Simulation summary

The (0001) surface of CsCu3O2 (P-3m1) was studied in r2SCAN+rVV10, where its ionization energy equals 2.1 eV.